| Formula | System | Method | Remark | Result |
|---|---|---|---|---|
| SiH2Cl2 adsorbate on NH2/NH-terminated β-Si3N4(10-10) (4.5 NH2 nm⁻², 4.5 NH nm⁻²) | intact molecule, surface coverage 0.76 nm^-2 | HSE06-D3//r²SCAN+rVV10 | not checked against measurements | adsorption energy, defined as E(adsorbate/surface) − E(surface) − E(free adsorbate) -1.12 eV |
| SiMe2Cl2 adsorbed on bare monoclinic HfO2(-111) | coverage 0.76 per nm², intact | RPBE-D3//r²SCAN+rVV10 | not checked against measurements; at best metastable, as a reacted form is lower in r2SCAN+rVV10 | adsorption energy, defined as E(adsorbate/surface) − E(surface) − E(free adsorbate) -0.61 eV |
| InMe3 adsorbed on AlN(0001), with OH on three in four of the top Al atoms and H2O on the rest | coverage 1.00 per nm², intact | HSE06-D3//r²SCAN+rVV10 | not checked against measurements; the slab has an unscreened polarization field; the surface is metastable, as it has a lower form; a bond of the surface opens | adsorption energy, defined as E(adsorbate/surface) − E(surface) − E(free adsorbate) -1.03 eV |
| SiMe3(NHSiMe3) adsorbed on GaN(0001), with OH on three in four of the top Ga atoms and H2O on the rest | coverage 0.95 per nm², intact | RPBE-D3//r²SCAN+rVV10 | not checked against measurements; the slab has an unscreened polarization field; the surface is metastable, as it has a lower form | adsorption energy, defined as E(adsorbate/surface) − E(surface) − E(free adsorbate) -0.59 eV |
| CO adsorbate on the clean (100) surface of nickel | intact molecule, surface coverage 1.04 nm^-2 | RPBE | the same calculation in r2SCAN+rVV10 missed its lab check | adsorption energy, defined as E(adsorbate/surface) − E(surface) − E(free adsorbate) -1.50 eV |
| AlCl3 adsorbed on (111)-oriented, Al/Sc-terminated Al3Sc after prior adsorption of 5.2 I atoms per nm² | 1.16 nm² of surface per periodic cell | optB88-vdW//rev-vdW-DF2 | the same calculation in rev-vdW-DF2 missed its lab check on clean surfaces | energy of adsorption (negative = exothermic) -1.11 eV |
| RuCl2(CO)3 on Ru(0001) with 15.7 preadsorbed Zn atoms per nm² | lateral cell area: 1.02 nm² | rev-vdW-DF2 | this method missed its lab check on clean surfaces; it may split as it lands | energy of adsorption (negative = exothermic) -2.19 eV |
| MoO2Cl2 on Mo(321) with 5.4 preadsorbed Si atoms per nm² | lateral cell area: 1.11 nm² | r²SCAN+rVV10//rev-vdW-DF2 | the same calculation in rev-vdW-DF2 missed its lab check on clean surfaces; it may split as it lands | energy of adsorption (negative = exothermic) -4.35 eV |